Calculated properties

Na3AuTe2Br12 (P-1); r2SCAN+rVV10; ρ: 4.45 g cm⁻³; decomposition energy (negative if stable): 30 meV atom⁻¹; crystal binding energy relative to isolated atoms: 2.48 eV per atom
ScVRu2 (P4/mmm); r2SCAN; modulus of rigidity: 104 GPa; E: 268 GPa
CaY2Co (Pnma); r2SCAN; net magnetization: 0.00 μB per atom
SrO (P6_3/mmc); a calculation of effective masses (r2SCAN on HSE06's structure, without spin-orbit coupling); abs(E_c↑ − E_c↓): 0.00 eV; interband spacing to the next-higher band at the electron band edge: 0.15 eV; minimum VB1–VB2 splitting over states near the VBM: 0.00 eV; effective hole mass m_h* along the direction of smallest mass: 3.63 m0; largest principal effective mass of holes: 7.27 m0; absolute VBM offset between spin channels: 0.00 eV
TiO2(11-1) surface (C2/m), on: cation; r2SCAN+U; H2O adsorption energy (ΔE_ads) at a cationic metal or metalloid center: -0.91 eV; NH3 adsorption energy (ΔE_ads) at a cationic metal or metalloid center: -1.18 eV; adsorption energy difference (H2O minus NH3) at a metal or metalloid cation site: 0.26 eV
MgSc3ZrN5 (Cm); r2SCAN; bulk elastic modulus: 207 GPa
Fe2Cr4O15 (P1); r2SCAN+U+rVV10; net magnetization: 0.00 μB per atom
YNb3O6 (R-3c); r2SCAN; formation energy from the elements: -3.00 eV per atom